With DFT (r2SCAN), we obtain for Mg3Zr2Ti2 in Cmmm, no. 65 a ρ_calc of 3.89 g/cm3. Calculations on Ba2AgN in Cmcm, no. 63 with r2SCAN+rVV10 yield a ρ_calc of 5.98 g/cm3. With DFT (r2SCAN), we obtain for Ca2AuZn6 in P-3m1, no. 164 (remark: elastically unstable) a ρ_calc of 6.72 g/cm3. Calculations on BaSr12Ca3 in P4/mmm with DFT (r2SCAN) yield a ρ_calc of 2.48 g/cm3. Calculations on Ba2OSe in P4/nmm, no. 129 with r2SCAN+rVV10 (remark: elastically unstable) yield a ρ_calc of 5.28 g/cm3. Calculations on CoNbTe2 in Cmce, no. 64 with r2SCAN+rVV10 yield a ρ_calc of 7.44 g/cm3. With DFT (r2SCAN), we obtain for TiFe4Si2 in P42/mnm, no. 136 a ρ_calc of 6.13 g/cm3. Calculations on La2PtAu3 in Pmm2 with DFT (r2SCAN) (remark: elastically unstable) yield a ρ_calc of 12.2 g/cm3.